Computed values

| Crystal | System | Functional | Remark | s-projected atomic spin population (PAW sphere) [electrons] | p-projected spin density integrated over the atomic PAW sphere [electrons] |
|---|---|---|---|---|---|
| amorphous 2:1:2 indium-gallium-zinc oxide | O atom (neighbours Ga at 1.84 Å (which has 3 O), In at 2.12 Å (4 O), In at 2.23 Å (6 O); 3.05 Å from the defect) at an O vacancy (charge +1; the missing O was bonded to 2 In, 1 Ga and 1 Zn; nearest metals Ga at 1.8 Å, Zn at 1.9 Å, In at 2.7 Å, In at 2.7 Å and Zn at 3.3 Å) | r²SCAN | a learned potential made the glass; this form is never the stable one in HSE06 | 0.005 | 0.056 |